{"formula": "defect complex of N_O and H near the interface of amorphous Al2O3 on amorphous InGaZnO4", "case": "depth in a-InGaZnO4 = 6.5 Å, relative to interface 1", "xc": "HSE", "remark": "one site in one model; includes a wider rearrangement of the stack; an unsure charge correction; its depth differs with its charge; the passivant doesn't stay bonded at the defect; not checked against measurements", "binding energy (positive if bound) relative to interstitial H 4.7 Å into the amorphous InGaZnO4, Fermi level at the VBM of amorphous InGaZnO4 [eV]": -0.95, "binding energy relative to interstitial H 4.7 Å into amorphous InGaZnO4, bound positive, midgap Fermi level of amorphous InGaZnO4 [eV]": -0.95}